Simulation summary

| compound | symmetry | case | theory | remark | result | experimental value |
|---|---|---|---|---|---|---|
| Fr$_{2}$Sc$_{4}$O$_{7}$ | P2$_{1}$/c | - | r2SCAN+rVV10 | - | volume 15.8 Å³ per atom | - |
| BaBeSiO$_{2}$F$_{4}$ | P$\bar{1}$ | F vacancy (VF) | the study of a defect in DD-RSH-CAM (with r2SCAN's lattice and size correction) | - | anion vacancy's donor level below the conduction-band bottom, by DD-RSH-CAM 0.61 eV; defect's acceptor level by DD-RSH-CAM, above the valence-band top 10.74 eV; defect's deepest level by DD-RSH-CAM, from the nearer band edge 0.61 eV | - |
| ScMnCo | P4mm | - | r²SCAN | the magnetic order is undecided | net moment 0.00 μB per atom | - |
| Rb$_{4}$SeS$_{5}$ | Pmc2$_{1}$ | - | r2SCAN+rVV10 | - | bulk modulus 19 GPa | - |
| LiYS$_{2}$ | C2/m | P atom occupying a S lattice site (PS) | the study of a defect (r2SCAN+rVV10, against HSE06's band edges) | - | defect's formation energy in mid-gap, under the growth that favours it 0.63 eV | - |
| Ba$_{2}$Lu$_{2}$Se$_{5}$ (021) surface | Cmc2$_{1}$ | - | r²SCAN | - | surface energy 0.57 J/m² | - |
| La12Bi3PdSe8 | C2/m | - | r2SCAN+rVV10 | - | energy of formation -1.88 eV per atom | - |
| 2H-AlP | - | - | HSE06 | - | calculated least direct gap 3.24 eV | AlP (zincblende, F-43m): smallest direct gap 3.63 eV (4 K, optical) |
| CdCoS2 | R-3m | - | r2SCAN+rVV10 | the magnetic order is undecided | net moment 0.00 μB per atom | - |
| CsZr$_{8}$W$_{60}$Bi$_{8}$ | P4/mmm | - | r2SCAN+rVV10 | - | energy of formation -0.04 eV per atom | - |
| Ba$_{2}$TaNbC$_{2}$N$_{2}$ | Pmma | - | r²SCAN | - | surface energy of the lowest termination of the easiest face 0.47 J/m² | - |
| Ba$_{2}$MgAl$_{5}$Si$_{2}$ | P$\bar{4}$m2 | - | r²SCAN | - | net moment 0.00 μB per atom | - |